{"compound": "Q³ α-cristobalite SiO₂(101) surface (4.9 SiOH nm⁻²)", "system": "band of the C-C stretch of CH bonded to two C and Ru (the lower in wavenumber of 2 such; one mode per cell) at the reacting site before the step O-Ru(C5H5)* + H2O → O-Ru(OH)* + CpH (earlier: RuCp2 binds at O-H and loses Cp as CpH), 1.6 nm² cell", "method": "r²SCAN+rVV10", "remark": "not checked against measurements", "IR intensity per cell with the field normal to the surface [km/mol]": 5.0}